At the HSE06 hybrid DFT level, the F_O defect in a-In-Ga-O (In/Ga = 2/1) (mean value over the sites) (remark: a learned potential made the glass; not checked against measurements; the sites that gave a value needn't be typical; some of the neutral vacancies are shallow in r2SCAN, and may ionise in a larger cell) shows a Fermi level, counted upwards from the conduction band minimum, at which the ion takes two electrons and parts into a neutral O vacancy and a distant ion (charge +1) of 0.94 eV.
At the HISS level, the F_O defect in a-In-Zn-O (In/Zn = 1/3) (O site, pre-defect nearest-neighbor distances 1.93 Å (Zn), 1.96 Å (Zn), 2.17 Å (In), 2.19 Å (Zn)) (remark: a learned potential made the glass; not checked against measurements; one site in one model) shows a Fermi level, counted upwards from the conduction band minimum, at which the ion takes two electrons and parts into a neutral O vacancy and a distant ion (charge +1) of 0.76 eV.
According to HSE06 hybrid DFT, F_O in amorphous In-Ga-Zn-O (In:Ga:Zn = 2:1:2) (first shell of the O site before the defect is introduced: Ga at 1.80 Å, Zn at 1.96 Å, In at 2.10 Å) (remark: a learned potential made the glass; not checked against measurements; one site in one model) has a Fermi level, counted upwards from the conduction band minimum, at which the ion takes two electrons and parts into a neutral O vacancy and a distant ion (charge +1) of 0.28 eV.
According to HSE06 (relaxed in HSE06), the Cl_O defect in a-In-Ga-O (In/Ga = 1/1) (mean value over the sites) (remark: a learned potential made the glass; not checked against measurements; the sites that gave a value needn't be typical) has a Fermi level, counted upwards from the conduction band minimum, at which the ion takes two electrons and parts into a neutral O vacancy and a distant ion (charge +1) of 0.63 eV.
According to HSE06 hybrid DFT, the F_O defect in a-Ga-Zn-O (Ga/Zn = 1/1) (O site with Ga–O = 1.91 Å and Zn–O = 1.98, 2.00, 2.02 Å before defect formation) (remark: a learned potential made the glass; not checked against measurements; one site in one model) has a Fermi level, counted upwards from the conduction band minimum, at which the ion takes two electrons and parts into a neutral O vacancy and a distant ion (charge +1) of 0.76 eV.
At the HSE06 hybrid DFT level, the F_O defect in a-In-Ga-O (In/Ga = 1/2) (oxygen site, original nearest neighbors: Ga 1.82 Å, In 2.10 Å, In 2.21 Å) (remark: a learned potential made the glass; not checked against measurements; one site in one model) shows a Fermi level, counted upwards from the conduction band minimum, at which the ion takes two electrons and parts into a neutral O vacancy and a distant ion (charge +1) of 0.42 eV.
According to HSE06 (relaxed in HSE06), F_O in amorphous In-Ga-Zn-O (In:Ga:Zn = 2:1:3) (at an O site with original bond lengths of 1.88 and 1.92 Å (Zn–O) and 2.04 Å (In–O)) (remark: a learned potential made the glass; not checked against measurements; one site in one model; includes a lasting rearrangement of the glass) has a Fermi level, counted upwards from the conduction band minimum, at which the ion takes two electrons and parts into a neutral O vacancy and a distant ion (charge +1) of 0.70 eV.
According to HSE06 hybrid DFT, F occupying the oxygen site in a-In$_2$O$_3$ (O site, first-shell In at 2.09, 2.14, 2.21 and 2.27 Å in the undefected cell) (remark: a learned potential made the glass; not checked against measurements; one site in one model) has a Fermi level, counted upwards from the conduction band minimum, at which the ion takes two electrons and parts into a neutral O vacancy and a distant ion (charge +1) of 0.86 eV.